[r2SCAN ΔSCF on r2SCAN+rVV10 geometries] Si3N4 (amorphous, 4.3 NH2 + 4.3 NH per nm²), surface N atom (bonded to 3 Si; 3.6 Å below the adsorbate-free surface's top heavy atom) beside reacted MeSO3H (split into CH3O3S (on Si) and H (on N)), adsorption density 0.86 nm⁻² (remark: its lab check passed, but had no case like this; one small patch, and a learned potential made the glass; the surface is metastable, as it has a lower form; other products may be lower): N 1s BE (vs. E_vac of the adsorbate-free surface, one-point calibration to experiment) = 401.18 eV, N 1s CLS relative to the substrate component = 0.16 eV, initial-state term of ΔE_B(N 1s) relative to the substrate line = 0.37 eV, final-state term of ΔE_B(N 1s) relative to the substrate peak = -0.21 eV
[HSE06 ΔSCF on r2SCAN+rVV10 geometries] SiO2(101) (α-cristobalite, single SiOH: 4.9 nm⁻²), N atom (in a molecule with no bond to the surface; bonded to 2 N; accepting 2 H bonds from O) of intact adsorbed benzotriazole, adsorption density 0.61 nm⁻² (remark: its lab check passed, but had no case like this): N 1s BE (vs. E_vac of the adsorbate-free surface, one-point calibration to experiment) = 406.46 eV